We ran HSE06@PBE on the (0001) β-silicon nitride surface (4.4 Å thin film) and found that its calculated bandgap energy is 2.55 eV. When bulk Si3N4 (amorphous) is measured, the band gap is 5.0 eV (stoichiometric).
We ran r2SCAN+D3(BJ) on Sn substituting for Sb (site 1 of 2) in Bi2Sb2STe5 in Cm (1 in 6) (remark: doubtful: the moment doesn't fit the electron count, so bands are partly filled on this k-mesh) and found that its net spin magnetisation per cell is 0.556 μB and its maximum local spin moment is 0.064 μB.
When the (10-10) C14 Os2Y surface in P6_3/mmc, hexagonal (13.6 Å thin film) is calculated with vdW-DF, the density of states N(E) averaged over approximately EF ± 0.2 eV is 1.149 states/eV per atom.
We ran vdW-DF-cx on the (11-20) RhTi surface in R-3m, rhombohedral (5.9 Å thin film) and found that its electron work function is 4.01 eV.
When Ga2In8PNAs8 in C2, monoclinic is calculated with PBEsol, the formation energy from the elements is -0.14 eV/atom.
When a neutral S vacancy (site 5 of 5) in Mo4S5Se3 in P3m1 (36-atom cell, from the pure elements) is calculated with PBE+D3(BJ), the energy of formation is 3.39 eV.
We ran MEAM (force field) on Al2Ni3Ti in P-3m1, trigonal and found that its bulk modulus K is 164 GPa.
When InSc2YN4 in P2/m, monoclinic is calculated with PBEsol, the cell length a is 5.623 Å, the lattice parameter b is 3.275 Å and the cell length c is 5.692 Å.
We ran PBE on a two-dimensional crystal of WNbS4 and found that its cell length a is 3.275 Å, its lattice parameter b is 5.683 Å, its ⟨dNN⟩ is 2.431 Å, its out-of-plane distance between the outermost atoms is 3.135 Å and its Nb–neighbour distance averaged over the 6 closest atoms is 2.467 Å.
When SnHf2GeO8 in Immm, orthorhombic is calculated with PBEsol, the orientationally averaged electronic relative permittivity εr,∞ is 4.608 and the directionally averaged long-wavelength refractive index is 2.147.
We ran HSE06 on V4Li3NaO12 in C2, monoclinic and found that its calculated bandgap energy is 4.60 eV.
We ran PBE on the (100) surface of Nb2CN in Imm2 (7.5 Å film) and found that its density of states N(E) averaged over approximately EF ± 0.2 eV is 0.720 states/eV per atom.
We ran optB88-vdW on the (100) surface of Ga5NP3As in Imm2 (5.6 Å film) (remark: doubtful: it includes the strain energy of another functional's geometry) and found that its surface energy γ is 0.93 J/m^2.
When the (111) bcc molybdenum surface (4.5 Å thin film) is calculated with PBE, the electron work function is 3.87 eV. Experimentally, it has a work function of 4.36 eV (bcc, single crystal, (111) face).
When Bi substituting for Ti (site 2 of 2) in HfTi3O8 in Immm (1 in 9) is calculated with PBEsol, the cell length a is 6.135 Å, the lattice parameter b is 6.607 Å, the cell length c is 6.648 Å, the average distance from the dopant site to its 6 nearest neighbors is 2.189 Å and the atomic volume change ΔΩ/Ω0 is 3.516 %.
We ran PBE on the (100) CoLiAs surface in P4/nmm, tetragonal (3.8 Å thin film) and found that its electron work function is 4.17 eV.
We ran vdW-DF-C09 on the (110) zinc-blende indium antimonide surface (9.2 Å thin film) and found that its surface energy γ is 0.53 J/m^2.
We ran r²SCAN on Sn3Ge3SeS2Te3 in Cm, monoclinic and found that its formation energy from the elements is -0.21 eV/atom.
We ran PBEsol on Co incorporated on the Ni sublattice (CoNi) in CuAl2-type NiTa2 (Co doping level: 25%) and found that its density of states N(E) averaged over approximately EF ± 0.4 eV is 0.901 states/eV per atom.
When Se incorporated on the Cl sublattice (SeCl) in a sheet of aluminum chloride (AlCl3) (with 4.17% selenium and +1% equibiaxial strain in the sheet plane) is calculated with HSE06@PBE, the ionization potential is 7.95 eV.
We ran r²SCAN on a neutral O-site vacancy (VO) (site 1 of 2) in cobalt tantalate (CoTa2O6) in P4_2/mnm, tetragonal (36-atom simulation cell, with respect to the elemental phases) and found that its energy of formation is 6.08 eV.
When Sn4TeSSe6 in Cm, monoclinic is calculated with LDA, the atomic volume is 25.0 Å^3/atom.
We ran PBE on the (11-20) rhombohedral lithium niobate surface in R3c, rhombohedral (5.1 Å thin film) and found that its ionization potential is 6.39 eV.
When the (001) surface of MnP-type PdSi in Pnma (15.4 Å film) is calculated with WC, the electron work function is 4.61 eV.